- HgZn3S3Te [Cm], -1.5% uniaxial strain along [001]: HSE06+D3(BJ)-ATM calculated band gap Eg 1.01 eV
- GeSi₂N₄ [#9], -2.25% biaxial strain parallel to (001): GFN1-xTB (tight binding) calculated band gap Eg 3.80 eV
- Nb3AsP2 [C2], +2.4% biaxial strain in the (100) plane: HSE03 calculated band gap Eg 0.00 eV
- ReMo₃Se₈ [#25]: GFN1-xTB (tight binding) (remark: doubtful: it relaxed to a cell whose proportions differ from the given one's by over 8%) calculated band gap Eg 0.00 eV
- SnCaNa₂O₄ [#12]: HSE06@PBE calculated band gap Eg 3.78 eV
- CuAuRb₂O₄ [#38], lattice fixed to that of Cs₂AuCuO₄: PBEsol calculated band gap Eg 0.58 eV
- MoNbN₂Br₂ [#187], lattice fixed to that of NbMoN₂I₂: optB88-vdW calculated band gap Eg 0.00 eV
- ordered Hg₀.₂₅Mg₀.₇₅S₀.₅Se₀.₅ [#156], -1% biaxial strain parallel to (11-20): TPSS calculated band gap Eg 1.24 eV
- AgHgSbS3 [Cc]: HSE06@PBE calculated band gap Eg 1.99 eV
- Al₃Zr₂C₄ [#194]: r2SCAN calculated band gap Eg 0.00 eV
- alpha-quartz SiO2 [P3221]: GW (G₀W₀@PBE) calculated band gap Eg 8.70 eV; vs lab value: band gap = 9.0 eV (quartz, approximate)
- Ti₃B₂Si [#194], +0.8% biaxial strain parallel to (0001): r2SCAN calculated band gap Eg 0.00 eV
- ordered WS₀.₇₅Se₁.₂₅ [#156], -1% biaxial strain parallel to (0001): SCAN calculated band gap Eg 0.86 eV
- K2PbSnBr6 [P4/m], at 4 GPa: PBE+D3 calculated band gap Eg 0.73 eV
- Pt2Ni3Cu5 [C2/m], +3% uniaxial strain along [100], other dimensions held: PBE calculated band gap Eg 0.00 eV
- Ta2WMoS8 [Cm], +0.8% biaxial strain in the (001) plane: r2SCAN calculated band gap Eg 0.00 eV
- Mo₂TaN₃ [#164], -0.75% biaxial strain parallel to (10-10): PBE calculated band gap Eg 0.00 eV
- GaAlN2 [P3m1]: GW (G₀W₀@PBE) calculated band gap Eg 4.06 eV
- Ga4P3As [Amm2]: GW (G₀W₀@PBE) calculated band gap Eg 1.88 eV; vs lab value: GaP0.75As0.25 (alloy, F-43m): band gap = 2.12 eV (300 K, indirect, single-crystal epitaxial film, optical measurement)
- ordered AgTa₀.₅Nb₀.₅O₃ [#146], lattice fixed to that of Na₂TaNbO₆: PBEsol calculated band gap Eg 1.60 eV
- Al₂MoKF₆ [#225]: HSE06@PBE calculated band gap Eg 1.54 eV
- Ti₂PbBaO₆ [#38], under an applied pressure of 9 GPa: PBEsol+U calculated band gap Eg 2.23 eV
- ordered Ba₀.₅Sr₀.₅ZrO₃ [#38]: PBE+U calculated band gap Eg 3.12 eV
- SnPbCa₂F₈ [#99]: HSE06@PBE calculated band gap Eg 4.32 eV